{"formula": "Mn2Fe5Pd3", "sg": "P2/m, no. 10", "xc": "PBEsol", "remark": "doubtful", "net magnetic moment μ [μ_B/atom]": 0.92}
{"formula": "Cr2Cu2SbS6", "sg": "C2/m, no. 12", "case": "spins 120° spiral", "xc": "r2SCAN", "net magnetic moment μ [μ_B/atom]": 0.00}